{"compound": "trigonal MoP", "space_group": "No. 156", "system": "Sb_{Mo}, sublattice concentration 1/18", "method": "r²SCAN", "substitution energy [eV]": 5.54}
{"compound": "Ti5CrC2N4", "space_group": "P1", "system": "neutral C vacancy (next to 2 Cr and 4 Ti), 24-atom cell", "method": "r²SCAN", "mean outward shift of the defect site's first shell of neighbours [Å]": 0.063, "largest shift of a host atom [Å]": 0.094}
{"compound": "monoclinic Cs2Al2P2S", "space_group": "No. 12", "system": "(010) surface plane, 4.0-Å-thick slab", "method": "LDA", "remark": "doubtful: it includes the strain energy of another functional's geometry", "surface energy [J/m²]": 0.52}
{"compound": "monoclinic Zr2Ta4C5Si", "space_group": "No. 6", "method": "HSE06", "density of states within about 0.4 eV of the Fermi level [states/eV per atom]": 0.244}
{"compound": "monoclinic Pb4CdTe5", "space_group": "No. 12", "method": "MACE-MPA-0 (machine-learned potential)", "bulk modulus [GPa]": 40}
{"compound": "Ag3Al5", "space_group": "Cm", "system": "(010) surface, 4.4 Å film", "method": "PBEsol", "density of states within about 0.2 eV of the Fermi level [states/eV per atom]": 0.350}
{"compound": "YAuO2", "space_group": "P63/mmc", "system": "(10-10) surface, 12.2 Å film", "method": "HSE06@PBE", "electron affinity [eV]": 2.56}
{"compound": "hexagonal La5AgPb3", "space_group": "No. 193", "system": "Ca_{La} (14-fold site), sublattice concentration 1/20", "method": "PBEsol", "density of states within about 0.4 eV of the Fermi level [states/eV per atom]": 0.974}
{"compound": "Cs2Hg3I8", "space_group": "P1", "system": "Tl substituting for Cs, 1 in 4", "method": "PBEsol", "calculated widest gap near the Fermi level [eV]": 1.681, "calculated gap between filled and empty levels [eV]": 1.681}
{"compound": "tetragonal Ca2PdH4", "space_group": "No. 139", "system": "(100) surface plane, 5.3-Å-thick slab", "method": "HSE06", "calculated band gap [eV]": 0.00}
{"compound": "rhombohedral GdCuO2", "space_group": "No. 166", "system": "(11-20) surface plane, 3.6-Å-thick slab", "method": "r²SCAN", "net moment [μB per atom]": 1.75}
{"compound": "orthorhombic La7Pt2Te2", "space_group": "No. 44", "system": "K_{La} (3-fold site), sublattice concentration 1/21", "method": "MACE-MPA-0 (machine-learned potential)", "substitution energy [eV]": 0.83}